We ran RPBE//r2SCAN+rVV10 on the reaction O-GaEt2* + H2O2 → O-GaEt(OEt)* + H2O (oxidant's insertion; following O-H* + GaEt3 → O-GaEt2* + C2H6; the grafted Ga is bonded to one O and one OH of the surface) on (101)-oriented alpha-cristobalite SiO2 with a silanol number of 4.9 OH/nm2 (all single silanols) (A_cell = 1.63 nm²) (remark: not checked against measurements; a higher saddle may lie on the way; the saddle covers only a later part of the step) and found that its barrier height relative to the starting point of the path is 0.58 eV, its transition-state energy relative to the separated reactants is -3.14 eV and its overall energy barrier including desorption (largest rise from any state to a subsequent one) is 0.58 eV.